First-principles data

Mo<sub>6</sub>IrNi (Pm-3); vdW-DF-cx; electronic DOS in a window of about ±0.4 eV centered on the Fermi energy 1.107 states/eV per atom
orthorhombic NiGe (Pnma), (010) slab, thickness t = 3.5 Å; DFT (PBE); electronic DOS in a window of about ±0.4 eV centered on the Fermi energy 0.682 states/eV per atom
Si7C4Ge3 (Imm2); DFT (PBE); electronic DOS in a window of about ±0.4 eV centered on the Fermi energy 0.168 states/eV per atom
potarite (PdHg) (P4/mmm); DFT (PBE); electronic DOS in a window of about ±0.4 eV centered on the Fermi energy 0.297 states/eV per atom
NbMoS<sub>4</sub> (P-6m2), neutral V<sub>Mo</sub> center, simulation box of 24 atoms; GFN1-xTB (tight binding); electronic DOS in a window of about ±0.4 eV centered on the Fermi energy 0.788 states/eV per atom
CsTeSeO<sub>6</sub> (Imma), neutral V<sub>Te</sub> center, simulation box of 36 atoms; DFT (PBE) (remark: doubtful); electronic DOS in a window of about ±0.4 eV centered on the Fermi energy 0.333 states/eV per atom
CaCu5-type LaCu<sub>5</sub> (P6/mmm), Hf<sub>La</sub> center, 25% Hf-doped; rev-vdW-DF2; electronic DOS in a window of about ±0.4 eV centered on the Fermi energy 0.595 states/eV per atom
TiCu<sub>6</sub>Ga (P4/mmm), Li<sub>Ga</sub> center, sublattice concentration 1/4; DFT (PBE); electronic DOS in a window of about ±0.4 eV centered on the Fermi energy 0.665 states/eV per atom
CsCl-type LiPd (Pm-3m), Pt<sub>Pd</sub> center, sublattice concentration 1/16; LDA (VWN); electronic DOS in a window of about ±0.4 eV centered on the Fermi energy 0.338 states/eV per atom
AgSbI4 (P3m1), Bi substituting for Sb, 1 in 4; PBE+D3 (remark: doubtful: the average over energy may be far from the value at the Fermi level itself, and can even change the other way); electronic DOS in a window of about ±0.4 eV centered on the Fermi energy 0.444 states/eV per atom
MgSnAs<sub>2</sub> (R3m), C<sub>As</sub> center (next to 3 Mg and 1 Sn), sublattice concentration 1/14; PBE+D3(BJ) (remark: doubtful); electronic DOS in a window of about ±0.4 eV centered on the Fermi energy 0.185 states/eV per atom
WSi<sub>2</sub>C<sub>3</sub> (P3m1), As<sub>C</sub> center (site 4 of 6), sublattice concentration 1/24; DFT (PBE); electronic DOS in a window of about ±0.4 eV centered on the Fermi energy 0.297 states/eV per atom
TaW<sub>2</sub>N<sub>3</sub> (R32); WC; electronic DOS in a window of about ±0.4 eV centered on the Fermi energy 0.440 states/eV per atom
LaIr<sub>3</sub> (R-3m); SCAN; electronic DOS in a window of about ±0.4 eV centered on the Fermi energy 0.857 states/eV per atom
MoN (P6<sub>3</sub>/mmc), neutral N<sub>i</sub> center, simulation box of 32 atoms; DFT (LDA); electronic DOS in a window of about ±0.4 eV centered on the Fermi energy 0.371 states/eV per atom
Ta3CN2 (R32), O substituting for N, 1 in 8; DFT (PBE) (remark: doubtful); electronic DOS in a window of about ±0.4 eV centered on the Fermi energy 0.361 states/eV per atom
Ta<sub>2</sub>Nb<sub>2</sub>CN<sub>3</sub> (P3m1), Bi<sub>Nb</sub> center (next to 6 N), 12.5% Bi-doped; DFT (PBE); electronic DOS in a window of about ±0.4 eV centered on the Fermi energy 0.380 states/eV per atom
ZrTa<sub>2</sub>C<sub>3</sub> (Pmmn); DFT (PBE) (remark: doubtful); electronic DOS in a window of about ±0.4 eV centered on the Fermi energy 0.287 states/eV per atom
SbNbS<sub>4</sub> (P-6m2), W<sub>Nb</sub> center, sublattice concentration 1/4; DFT (PBE); electronic DOS in a window of about ±0.4 eV centered on the Fermi energy 0.482 states/eV per atom
briartite (Cu<sub>2</sub>FeGeS<sub>4</sub>), neutral V<sub>Ge</sub> center, simulation box of 32 atoms; DFT (PBE) (remark: not the ground state); electronic DOS in a window of about ±0.4 eV centered on the Fermi energy 0.475 states/eV per atom; spin polarization P close to the Fermi level -0.53 %; net spin magnetic moment per cell 14.67 μ_B; maximum site-projected spin moment 2.946 μ_B
SnSi<sub>3</sub>C<sub>2</sub>Ge<sub>2</sub> (Pm); r²SCAN+rVV10; electronic DOS in a window of about ±0.4 eV centered on the Fermi energy 0.177 states/eV per atom
TiAl<sub>2</sub> (I4<sub>1</sub>/amd); DFT (PBE); electronic DOS in a window of about ±0.4 eV centered on the Fermi energy 0.465 states/eV per atom
IrRh2Al3 (P-3m1); DFT (PBE); electronic DOS in a window of about ±0.4 eV centered on the Fermi energy 0.302 states/eV per atom; G<sub>Hill</sub> 98.76 GPa; polycrystalline Young's modulus (Hill) 255.8 GPa; maximum phonon frequency at Γ (simulation cell) 319.5 cm-1; unscreened plasma energy averaged over polarisation directions 4.689 eV; free-carrier plasma energy in the ab plane 4.715 eV
HfZrTi<sub>2</sub>N<sub>4</sub> (I-4m2), neutral N<sub>i</sub> center, simulation box of 32 atoms; DFT (PBEsol); electronic DOS in a window of about ±0.4 eV centered on the Fermi energy 0.360 states/eV per atom
WCrN2 (R3); DFT (PBE); electronic DOS in a window of about ±0.4 eV centered on the Fermi energy 0.667 states/eV per atom
NbMoN<sub>2</sub> (P6<sub>3</sub>/mmc), Bi<sub>Nb</sub> center, sublattice concentration 1/8; DFT (PBE); electronic DOS in a window of about ±0.4 eV centered on the Fermi energy 0.324 states/eV per atom
Nb<sub>4</sub>TiN<sub>5</sub> (I4/mmm), Ta<sub>Nb</sub> center (site 1 of 2), sublattice concentration 1/20; DFT (r2SCAN); electronic DOS in a window of about ±0.4 eV centered on the Fermi energy 0.400 states/eV per atom
Si<sub>2</sub>CGe (R3m), neutral V<sub>C</sub> center (site 1 of 2), simulation box of 32 atoms; DFT (r2SCAN) (remark: doubtful: the average over energy may be far from the value at the Fermi level itself, and can even change the other way); electronic DOS in a window of about ±0.4 eV centered on the Fermi energy 0.125 states/eV per atom
ZrTi (C2/m); DFT (PBEsol); electronic DOS in a window of about ±0.4 eV centered on the Fermi energy 1.352 states/eV per atom
TaMoN (P4/nmm); LAK; electronic DOS in a window of about ±0.4 eV centered on the Fermi energy 0.250 states/eV per atom
TaNbMo<sub>2</sub>Al<sub>12</sub> (Pmmm); DFT (r2SCAN) (remark: doubtful: the cells may differ in a second way, such as a distortion that only some of them made, so their differences needn't come from the stated change); electronic DOS in a window of about ±0.4 eV centered on the Fermi energy 0.372 states/eV per atom
HfAl<sub>3</sub> (C2/m); DFT (PBEsol); electronic DOS in a window of about ±0.4 eV centered on the Fermi energy 0.274 states/eV per atom